* Al<sub>2</sub>Cu<sub>4</sub>Y (space group I4/mmm): r2SCAN E<sub>form</sub> -0.37 eV per atom
* diyttrium carbide (10-14) [R-3m]/silicon nitride (10-10) [P6<sub>3</sub>/m]: r²SCAN+rVV10 (remark: this method failed a lab check: work of separation) work of interfacial separation 3.25 J m-2
* SrBiO<sub>3</sub> (010) [P2<sub>1</sub>/c]/calcium sulfide (100) [Fm-3m]: r²SCAN+rVV10 work of interfacial separation 0.901 J m-2, smallest cross-interface atomic separation 1.68 Å, dipole-induced potential shift at the interface 0.230 eV
* Ca<sub>2</sub>ZnN<sub>2</sub> (001) [I4/mmm]/HZO (001) [P2<sub>1</sub>] [ferroelectric hafnia (100)]: r²SCAN+rVV10 work of interfacial separation 1.60 J m-2, smallest cross-interface atomic separation 2.24 Å, dipole-induced potential shift at the interface -2.94 eV
* boron nitride (100) [F-43m] on top of Rb<sub>2</sub>HgO<sub>2</sub> (001) [I4/mmm]: r²SCAN+rVV10 with HSE06 band edges valence band offset ΔE<sub>v</sub> (positive if lower in Rb<sub>2</sub>HgO<sub>2</sub>) 0.524 eV, conduction band offset ΔE<sub>c</sub> (positive if lower in Rb<sub>2</sub>HgO<sub>2</sub>) 2.92 eV
* Fd-3m LuIr2(100) on R-3m Bi2Te2Se(0001): r²SCAN+rVV10 (remark: this method failed a lab check: work of separation) work of interfacial separation 1.85 J m-2
* copper germanide (001) [Pmmn]/hafnium diselenide (0001) [P-3m1], lattice match 2: r²SCAN+rVV10 smallest cross-interface atomic separation 2.57 Å, dipole-induced potential shift at the interface -0.363 eV
* 1L-BiITe/1L-mercuric iodide: r²SCAN+rVV10 binding energy between the layers 9.21 meV Å⁻², interlayer distance d 3.70 Å, interface dipole (ID) -0.0325 eV
* P6/mmm VB2(10-12) on Fm-3m TiN(100): r²SCAN+rVV10 work of interfacial separation 3.49 J m-2, smallest cross-interface atomic separation 1.97 Å, ΔΦ (VB<sub>2</sub> relative to TiN) 1.05 eV
* cadmium cyanamide (11-20) [R-3m] on top of barium hexafluorogermanate (11-20) [R-3m]: r²SCAN+rVV10 with HSE06 band edges valence band offset ΔE<sub>v</sub> (positive if lower in BaGeF<sub>6</sub>) 4.80 eV, conduction band offset ΔE<sub>c</sub> (positive if lower in BaGeF<sub>6</sub>) -0.161 eV
* GaAs<sub>0.125</sub>Sb<sub>0.875</sub>/gallium antimonide interface grown on GaSb(001): HSE06 with spin–orbit coupling conduction band offset ΔE<sub>c</sub> (positive if lower in GaAs<sub>0.125</sub>Sb<sub>0.875</sub>) 0.162 eV, valence band offset ΔE<sub>v</sub> (positive if lower in GaSb) -0.0111 eV, calculated bandgap of GaAs<sub>0.125</sub>Sb<sub>0.875</sub> 0.438 eV, calculated bandgap of GaSb 0.589 eV
* yttrium disilicide (001) [I4<sub>1</sub>/amd]/zinc telluride (110) [F-43m] contact, lattice match 2: r²SCAN+rVV10 with HSE06 band edges (remark: this method failed a lab check: a barrier's change between two metals on one substrate) n-type barrier height 1.13 eV, p-type barrier height 0.904 eV
* P63/mmc AgCoO2(0001) on P42/mnm SnO2(101): r²SCAN+rVV10 work of interfacial separation 1.89 J m-2, smallest cross-interface atomic separation 2.17 Å, dipole-induced potential shift at the interface -1.75 eV
* antimony deposited on AlGaSb<sub>2</sub> (001): r²SCAN with HSE06 band edges (remark: this method failed a lab check: a barrier's change between two contacts on one III–V crystal; this method failed a lab check: a barrier's change between two nitrides or other such compounds on Si or Ge) n-type barrier height 0.455 eV, p-type barrier height 0.392 eV
* silver (100) [Fm-3m]/Ca<sub>4</sub>Bi<sub>2</sub>O (001) [I4/mmm]: r²SCAN+rVV10 smallest cross-interface atomic separation 2.84 Å, dipole-induced potential shift at the interface 1.17 eV
* F-43m AlSb(110) on R-3m CuAlO2(01-12): r²SCAN+rVV10 work of interfacial separation 0.978 J m-2, smallest cross-interface atomic separation 1.92 Å, dipole-induced potential shift at the interface 1.17 eV
* P4/mmm CoPt(001) on R-3m MgAl2Se4(0001), fit 2: r²SCAN+rVV10 with HSE06 band edges (remark: this method failed a lab check: a barrier's change between two metals on one substrate) n-type barrier height 0.392 eV, p-type barrier height 1.57 eV
* Bi<sub>2</sub>Te<sub>2</sub>Se (0001) [R-3m]/calcium fluoride (111) [Fm-3m]: r²SCAN+rVV10 work of interfacial separation 0.204 J m-2, smallest cross-interface atomic separation 3.19 Å, dipole-induced potential shift at the interface 0.113 eV
* zirconium dodecaboride (110) [Fm-3m]/ruthenium diantimonide (110) [Pnnm]: r²SCAN+rVV10 smallest cross-interface atomic separation 2.20 Å, dipole-induced potential shift at the interface 0.612 eV
* 1L-WTeSe/1L-molybdenum ditelluride: HSE06 with r²SCAN's spin-orbit shift calculated bandgap of MoTe<sub>2</sub> 1.37 eV, calculated bandgap of WTeSe 1.49 eV
* AlTa/a-ZrO<sub>2</sub> gate stack: r2SCAN (remark: a learned potential made the glass; this method failed a lab check: effective work function on HfO₂) EWF 3.68 eV
* P-4m2 InGaSb2(100) [zincblende (110)] on Fm-3m BaTe(100): r²SCAN+rVV10 with HSE06 band edges valence band offset ΔE<sub>v</sub> (positive if lower in BaTe) 1.04 eV, conduction band offset ΔE<sub>c</sub> (positive if lower in BaTe) -0.895 eV
* zirconium oxysulfide (110) [P2<sub>1</sub>3]/lanthanum indate (001) [Pnma], lattice match 2: r²SCAN+rVV10 work of interfacial separation 2.02 J m-2, smallest cross-interface atomic separation 2.01 Å, dipole-induced potential shift at the interface 1.27 eV
* lanthanum deposited on zinc selenide (001): r²SCAN with HSE06 band edges (remark: this method failed a lab check: a barrier's change between two contacts on one III–V crystal; this method failed a lab check: a barrier's change between two nitrides or other such compounds on Si or Ge) n-type barrier height 0.391 eV, p-type barrier height 1.90 eV